DFT results

Within transition-state theory on r2SCAN+rVV10, the reaction [C2H2N3]H* + Ru(EtCp)2 → [C2H2N3]Ru(EtCp)* + EtCpH (Ru(EtCp)2 = bis(ethylcyclopentadienyl)ruthenium) at a full inhibitor layer of 1,2,4-triazole (bound by triazole → C2H3N3*; 3.8 per nm²) on clean Ru(0001) (1.57 nm² cell, gas at 10 Pa) (remark: not checked against measurements; the product can fall back, so it assumes a further step that takes 1 s; with estimated vibrations) is found to have a log10 of the net rate per site in s⁻¹, ignoring competing reactions (250 °C) of -25.4 and a log10 of the net rate per site in s⁻¹, ignoring competing reactions (350 °C) of -20.7.

The reaction [C5H7O2]* + MoF6 → F* + [C5H7O2]MoF5* at a full inhibitor layer of acetylacetone (enol) (bound by Hacac → C5H7O2* + ½ H2; 3.3 per nm²) on clean Mo(110) (1.54 nm² cell, gas at 10 Pa) was studied in transition-state theory on rev-vdW-DF2//r2SCAN+rVV10 (remark: not checked against measurements; each molecule is taken to wait as the bound ion; the adsorbed precursor is ionized, so this holds only at about one per cell; with estimated vibrations), where its log10 of the rate constant of the reaction from the adsorbed state in s⁻¹ (400 °C) equals -9.8.

Within transition-state theory on optB88-vdW//r2SCAN+rVV10, the reaction C4H9S* → C4H8 + SH* at a full inhibitor layer of butanethiol (bound by BuSH → C4H9S* + ½ H2; 5.7 per nm²) on bare Ir(111) (1.59 nm² cell) (remark: r2SCAN+rVV10 missed its lab check on layers' densities and losses; a structure isn't fully relaxed; the loss may only thin the layer; with estimated vibrations) is found to have a log10 of the net rate per site in s⁻¹, ignoring competing reactions (150 °C) of -4.5, a log10 of the net rate per site in s⁻¹, ignoring competing reactions (250 °C) of -1.1, a log10 of the net rate per site in s⁻¹, ignoring competing reactions (350 °C) of 1.2 and a log10 of the net rate per site in s⁻¹, ignoring competing reactions (450 °C) of 2.8.

HfCl4 adsorbed on a full inhibitor layer of (dimethylamino)trimethylsilane (bound by SiMe3(NMe2) → SiC5H14N* + ½ H2; 1.9 per nm²), less one molecule per cell, on clean Cu(110) (1.08 nm² cell) was studied in r2SCAN+rVV10 (remark: not checked against measurements; the inhibitors move aside, over an unknown barrier), where its molecular adsorption energy (negative if bound) equals -2.66 eV.

Within transition-state theory on optB88-vdW//r2SCAN+rVV10, the reaction Si-H* + Hf(MeCp)2Me(OMe) → Si-Me* + HfH(MeCp)2(OMe) (Hf(MeCp)2Me(OMe) = methoxo(methyl)bis(methylcyclopentadienyl)hafnium) on H-terminated Si(110) (one H per top-layer Si atom) (1.25 nm² cell, gas at 10 Pa) (remark: r2SCAN+rVV10 missed its lab check on sticking probabilities; with estimated vibrations) is found to have a log10 of the net rate per site in s⁻¹, ignoring competing reactions (150 °C) of -18.4, a log10 of the net rate per site in s⁻¹, ignoring competing reactions (250 °C) of -15.4, a log10 of the net rate per site in s⁻¹, ignoring competing reactions (350 °C) of -13.3 and a log10 of the net rate per site in s⁻¹, ignoring competing reactions (450 °C) of -11.8.

Triisobutylaluminium adsorbed on a full inhibitor layer of (dimethylamino)trimethylsilane (bound by SiMe3(NMe2) + H* → SiC3H9* + C2H7N; 2.8 per nm²), less one molecule per cell, on a-SiO₂ with an OH site density of 4.1 sites/nm² (1.45 nm² cell) was studied in transition-state theory on ωB97M-V//r2SCAN+rVV10 (remark: not checked against measurements; one patch of a glass that a learned potential made; the slab has a lower form; with estimated vibrations), where its Arrhenius activation energy of molecular desorption (250 °C) equals 1.17 eV, its log10 of the rate constant of molecular desorption in s⁻¹ (150 °C) equals 6.9, its log10 of the rate constant of molecular desorption in s⁻¹ (250 °C) equals 9.6 and its log10 of the rate constant of molecular desorption in s⁻¹ (350 °C) equals 11.4.

The reaction Mo(NMe2)3* + H2 → MoH(NMe2)2* + HNMe2 on TiN(111), with a full layer of O in the places of the next N, and H on one O in three, carrying the product of O-H* + Mo(NMe2)4 → O-Mo(NMe2)3* + HNMe2 (0.93 nm² cell, gas at 10 Pa) was studied in transition-state theory on optB88-vdW//r2SCAN+rVV10 (remark: not checked against measurements; the precursor's own reaction is doubtful), where its Arrhenius activation energy of the reaction from the adsorbed state (250 °C) equals 1.73 eV, its log10 of the rate constant of the reaction from the adsorbed state in s⁻¹ (250 °C) equals -5.6, its log10 of the reverse rate constant in s⁻¹ (250 °C) equals 7.2 and its log10 of the reaction probability per collision (250 °C) equals -18.1.

The reaction O-H* + Ru(EtCp)2 → O-Ru(EtCp)* + EtCpH (Ru(EtCp)2 = bis(ethylcyclopentadienyl)ruthenium) at a full inhibitor layer of butanethiol (bound by BuSH + OH* → C4H9S* + H2O; 4.1 per nm²), less one molecule per cell, on amorphous MoO₃ surface bearing 4.1 OH groups per square nanometer, a model of the native oxide on Mo metal (1.46 nm² cell, gas at 10 Pa) was studied in transition-state theory on optB88-vdW//r2SCAN+rVV10 (remark: not checked against measurements; a spectator ligand has slipped on or left its metal; from a constrained structure, not a true saddle; its electronic state is in doubt; one patch of a glass that a learned potential made; other bonds change too; with estimated vibrations), where its log10 of the reverse rate constant in s⁻¹ (250 °C) equals 7.8.

Within r2SCAN+rVV10, H2 adsorbed on a full inhibitor layer of pyridine (bound by pyridine → C5H4N* + H*; 3.8 per nm²) on bare C54-TiSi2(001) (1.57 nm² cell) (remark: this method missed its lab check on layers' densities and losses; the slab has a lower form) is found to have a molecular adsorption energy (negative if bound) of -0.14 eV.

Within transition-state theory on rev-vdW-DF2//r2SCAN+rVV10, bis(ethylcyclopentadienyl)ruthenium adsorbed on a full inhibitor layer of butanethiol (bound by BuSH → C4H9S* + H*; 4.4 per nm²) on unpassivated (010)-oriented NiSi (Pnma axes, with b the smallest lattice constant) (1.13 nm² cell) (remark: not checked against measurements; the slab has a lower form; with estimated vibrations) is found to have a Arrhenius activation energy of molecular desorption (250 °C) of 0.59 eV, a log10 of the rate constant of molecular desorption in s⁻¹ (150 °C) of 11.2 and a log10 of the rate constant of molecular desorption in s⁻¹ (250 °C) of 12.6.

Within ωB97M-V//r2SCAN+rVV10, an inhibitor layer of trimethoxy(phenyl)silane (bound by SiPh(OMe)3 + H* → SiC8H11O2* + CH4O) on a-Al₂O₃ with an OH site density of 7.2 sites/nm² (1.11 nm² cell) (remark: r2SCAN+rVV10 missed its lab check on layers' densities and losses; one patch of a glass that a learned potential made; sensitive to the site; the full layer is bonded otherwise than a lone molecule; the slab has a lower form) is found to have a saturation coverage (until sites run out or further molecules gain over 0.7 eV less than the first) of 2.7 molecules per nm².

The reaction Mo(cht)(CO)3 → Mo(cht)(CO)2* + CO (Mo(cht)(CO)3 = tricarbonyl(cycloheptatriene)molybdenum) on a-HfO₂ with an OH site density of 6.7 sites/nm² (1.19 nm² cell) was studied in ωB97M-V//r2SCAN+rVV10 (remark: not checked against measurements; one patch of a glass that a learned potential made), where its reaction energy (from the separated reactants to the adsorbed products) equals -0.49 eV, its reaction energy (from the separated reactants to the separated products) equals -0.24 eV and its desorption energy of the gaseous product equals 0.25 eV.